Simulation summary

| formula | case | functional | remark | ε_vert(+1→0) − E_VBM(GaN) [eV] | relaxation energy after the vertical transition from charge +1 to 0 [eV] | ε_vert(0→+1) − E_VBM(GaN) [eV] | relaxation energy after the vertical transition from charge 0 to +1 [eV] | mass-weighted displacement ΔQ between charge states +1 and 0 [amu^½ Å] |
|---|---|---|---|---|---|---|---|---|
| missing aluminum atom near the interface of Al0.5Ga0.5N coherently grown on GaN(0001) | 3.5 Å into the Al0.5Ga0.5N from interface 2, the N face, (000-1), of GaN against Al0.5Ga0.5N, at a site bonded to 4 N | HSE | one site in one model; a metastable level; a broken-symmetry spin state; this method missed its lab check | 0.94 | 0.38 | 0.19 | 0.37 | 1.4 |